* GeLaTi [P4/nmm]: r2SCAN meta-GGA formation energy per atom -0.7 eV/atom
* InNpO4 [Cmmm]: HSE06 hybrid DFT calculated minimum direct energy gap 3.17 eV
* CoLa₄O₈ [C2/c]: r²SCAN+U magnetic moment at the Co site 0.95 μ_B
* W2Cr3Mn [R-3m]: r2SCAN meta-GGA Drude plasma frequency 2.41 eV, vF,rms 1.93 ×10⁵ m/s, resistivity–mean free path product (ρλ) 17.9 ×10⁻¹⁶ Ω m², min. plasma freq. 2.36 eV, maximum plasma energy ħω_p 2.43 eV, best-axis ρλ 17.9 ×10⁻¹⁶ Ω m²
* Al₃C₃Hf₄V₂ [C2/c]: r2SCAN meta-GGA largest sphere-integrated spin magnetic moment 0.11 μ_B, avg. spin splitting (VBM − 1 eV to VBM) 0.017 eV, average spin splitting within 1 eV above the conduction band minimum 0.019 eV, relative energy of the lowest-lying non-altermagnetic spin structure (lowest altermagnet taken as zero) 0.3 meV per magnetic atom
* Cl₄OOsTl [C2/m]: r²SCAN+rVV10 me* (2° from [001]) 1.3 m0, electron eff. mass (2° off the (100) normal) 2.5 m0, electron effective mass along b 7.5 m0
* InTe3 [Cmcm]: r²SCAN+rVV10 (remark: metallic, and in good metals electrons carry most of the heat) Pugh's ratio B/G 2.71, longitudinal sound velocity 2.96 km/s, speed of sound (transverse waves) 1.47 km/s, mean sound velocity vm 1.65 km/s, T_Debye 157 K, κph,min 0.33 W/m-K
* C10H12Cl2N2 [P21/c]: HSE06 hybrid DFT calculated electronic band gap 3.6 eV
* Bi₂CsNaRb₄ [P6̄m2]: r²SCAN+rVV10 per-atom electron population of the occupied Cs(5p) states 6.0, EF-referenced center of mass of the occupied Cs 5p partial DOS -9.67 eV, per-atom electron population of the occupied Rb(4p) states 6.0, EF-referenced center of mass of the occupied Rb 4p partial DOS -12.67 eV, per-atom electron population of the occupied Bi(6s) states 1.8, EF-referenced center of mass of the occupied Bi 6s partial DOS -9.35 eV
* lanthanum fluoroselenide [P6̄m2]: r2SCAN meta-GGA energy above the convex hull 16 meV per atom, cohesion energy 5.78 eV/atom, theoretical density 6.13 g/cc
* Ni₃Sn₂ [R3̄m]: r2SCAN meta-GGA electronic density of states at the Fermi level N(EF) 0.56 per eV per atom
* HfK₂Li₂Se₄ [C2/m]: r2SCAN meta-GGA formation energy per atom -1.5 eV/atom
* LaMg₃Zn₂ [C2/m]: r2SCAN meta-GGA avg. Bader vol. (La) 26.7 Å3, avg. Bader vol. (Mg) 10.7 Å3, avg. Bader vol. (Zn) 39.4 Å3
* F₆K₄Mg [R3̄c]: r2SCAN meta-GGA formation energy per atom -3.2 eV/atom
* C₁₉H₁₅ClN₂O [P1̄]: r²SCAN+rVV10 first-neighbor distance r(C–Cl) 1.74 angstrom
* RhTaTi₃ [C2/m]: r2SCAN meta-GGA ε′(633 nm) -4.7, ε2 at 633 nm 25
* K₄O₅Tc [I4]: r2SCAN meta-GGA absolute value of eQV_zz/h at the technetium nucleus 106 MHz, Tc NQR frequency ν_NQR (highest line) 17.7 MHz
* AgBi₃Li₂Se₆ [C2/m]: r²SCAN shifted to the HSE06 gap static index of refraction (electronic only) 3.67, clamped-ion dielectric permittivity ε(∞) 13.5, index of refraction n for 589 nm light 4.95, long-wavelength Δn 0.162, birefringence at 589 nm 0.682, photon energy at which the direct absorption coefficient reaches 1 μm⁻¹ 1.67 eV
* C₇H₁₁MnN₅O₇ [P1̄]: r²SCAN + spin-orbit coupling magnetocrystalline anisotropy K 0.0097 MJ/m³, MAE 0.018 meV per magnetic atom
* LuMn6Ge6 [P6/mmm]: r2SCAN meta-GGA unscreened plasma energy of the conduction electrons 2.09 eV, minimum unscreened plasma energy over polarizations 1.37 eV, lowest plasmon frequency 19.24 eV, solar absorptance at zero transmittance 47 %, light transmittance τv of a 10 nm layer 24 %, width of the energy range where the principal components of Re ε differ in sign 0.00 eV
* BIn₂Pd₆ [Fm3̄m]: r2SCAN meta-GGA electronic density of states at the Fermi level N(EF) 0.38 per eV per atom
* Ba3MgIn2 [P4/mmm]: r2SCAN meta-GGA absorptive part of the interband relative permittivity at 3 eV 5.3, absorptive part of the interband relative permittivity at 5 eV 2.7
* FeCoPt2 [I4/mmm]: r2SCAN meta-GGA avg. Bader vol. (Fe) 9.7 Å3, avg. Bader vol. (Co) 10.3 Å3, avg. Bader vol. (Pt) 17.3 Å3
* Ge₂MgRhSr [I4̄m2]: r2SCAN meta-GGA absorptive part of the interband relative permittivity at 0.5 eV 54, absorptive part of the interband relative permittivity at 0.75 eV 35, absorptive part of the interband relative permittivity at 1 eV 16, absorptive part of the interband relative permittivity at 1.25 eV 11, absorptive part of the interband relative permittivity at 1.5 eV 9.1, absorptive part of the interband relative permittivity at 2 eV 9.6
* Rh₃Te₈ [R3̄]: r²SCAN+rVV10 average imaginary part of the interband relative permittivity (800–2500 nm) 14
* AgPtY₂ [Pmc2₁]: r2SCAN meta-GGA V/N 23 Å3/atom
* La2PtCu3 [Fmmm]: r2SCAN meta-GGA mean Bader charge on lanthanum atoms 1.52 e, mean Bader charge on platinum atoms -1.43 e, mean Bader charge on copper atoms -0.54 e
* LaScCu2Si2 [P-3m1]: r2SCAN meta-GGA ρλ product along the least favorable axis 45.4 ×10⁻¹⁶ Ω m²
* C₁₀H₆Ag₂N₁₀O₆ [C2/c]: r²SCAN+rVV10 mh* (16° from a) 4.0 m0, hole mass along the b-axis 7.3 m0, valence-band hole effective mass at an angle of 16° to the reciprocal axis c* 22 m0
* Au8Zn3 [C2/m]: r2SCAN meta-GGA reflectance at 450 nm 55 %, reflectance at 550 nm 74 %, reflectance at 633 nm 84 %, reflectance at 650 nm 85 %
* GaP₂Pd₇ [I4/mmm]: r2SCAN meta-GGA N_4d(EF) of Pd in states/(eV·Pd atom) 0.28, N_4s(EF) of Ga in states/(eV·Ga atom) 0.098, N_4p(EF) of Ga in states/(eV·Ga atom) 0.17, N_3p(EF) of P in states/(eV·P atom) 0.49
* As₂InPd₇ [I4/mmm]: r2SCAN meta-GGA ε′(633 nm) -8.5, ε2 at 633 nm 19